| Compound | Symmetry | Case | Theory | Remark | Result |
|---|---|---|---|---|---|
| MoAs | P-6m2 | (11-20) surface, 5.0 Å film | PBEsol | - | surface energy 1.8 J/m² |
| GaAl3PSb3(11-20) surface | R3m, no. 160 | 4.2 Å thin film | HSE03+SOC | - | calculated band gap 2.0 eV |
| Zn4Si3GeO12 | P-1, no. 2 | - | r2SCAN | - | mean electron mass 0.32 electron masses |
| Ca2RuCuO6 | R3, no. 146 | - | r2SCAN | doubtful | energy of formation -1.9 eV per atom |
| Ca2Ir3RhP4 | C222 | Te substituting for P (site 1 of 3), 1 in 12 | LDA | doubtful: it includes the strain energy of another functional's geometry | substitution energy 2.7 eV |
| Zn6Se5Te(10-10) surface | P31m, no. 157 | 6.0 Å thin film | LDA | doubtful: it includes the strain energy of another functional's geometry | surface energy 0.5 J/m² |
| AgAsO3 | C2/m | (110) surface, 16.3 Å film | r2SCAN | - | ionization potential 6.3 eV |
| KScO2(11-20) surface | P63/mmc, no. 194 | 4.8 Å thin film | HSE12 | doubtful: it includes the strain energy of another functional's geometry | surface energy 1.2 J/m² |